formula & space group & functional & splitting of the conduction edge between the spins [eV] \\
\hline
CsFeCrO$_{4}$ & P6$_{3}$ & r2SCAN meta-GGA & 1.93 \\
Ca$_{2}$NiIrO$_{6}$ & P2$_{1}$/c & r2SCAN meta-GGA & 1.60 \\